At the DFT-PBEsol level, Mg-doped rutile TiO2 with 1 Mg replacing Ti and 1 O vacancy per 8 formula units (coherent epitaxial (110) film on RuO2, most stable of the arrangements tested, P1 structure) (remark: not checked against measurements; for one orientation of the dopants; the film keeps a shear from its dopants' order) shows a film in-plane strain set through the basal cell parameter (positive in tension) of -3.11 % and an in-plane strain ε∥ applied via c (> 0 for tension) of 4.05 %.
At the detailed balance with unit sticking on optB88-vdW//rev-vdW-DF2 level, Al(N(CH3)2)2Cp adsorbed on Ni2Al3(10-11) with Al termination (remark: the same calculation in rev-vdW-DF2 missed its lab check on binding energies; an adsorbate's ring lies on the surface, and has nearly left its metal) shows a log10 k_des(200 °C) in s⁻¹ of -13.7, a log10 k_des(300 °C) in s⁻¹ of -7.4 and a log10 k_des(400 °C) in s⁻¹ of -3.0.
According to r2SCAN with a full core hole, an O atom (neighbours Ga at 1.84 Å (which has 4 O), Zn at 1.90 Å (4 O), Zn at 1.94 Å (4 O)) in amorphous Ga-Zn-O with Ga:Zn = 1:1 (defect-free, melt-quenched sample 8, broadened by 1 eV, energy scale aligned to the experimental peak of ZnO) (remark: such values missed their lab check; a learned potential made the glass) has an O K-edge absorption threshold (taken at a cross-section of 0.25 Mb) of 532.19 eV, a centroid energy of the O K-edge absorption spectrum between 528 and 548 eV of 538.55 eV, an energy position of peak 1 of 2 in the O K-edge X-ray absorption near-edge structure of 536.2 eV and an O K-edge XAS peak position (peak 2 of 2) of 543.5 eV.
At the DFT-r2SCAN level, substitutionally Sb-doped MgZnO2 (Pmc21), Sb_Mg on 3.12% of the Mg sites, 6.6×10²⁰ cm⁻³ (long-range-ordered alloy, regularly spaced neutral dopants, constrained to the pristine r2SCAN cell) (remark: not checked against measurements) shows a mean normal strain (εxx + εyy + εzz)/3 on freeing the cell of 0.315 %, a linear strain along a after variable-cell relaxation of 0.182 %, an εb, dopant-induced strain along b with the cell relaxed of 0.129 %, a relative c-axis expansion expected on cell optimization of 0.635 %, a ratio of linear lattice strain to dopant concentration, ε/N of 4.76 Å³ and a calculated ΔEg from dopant-induced strain only of -0.035 eV.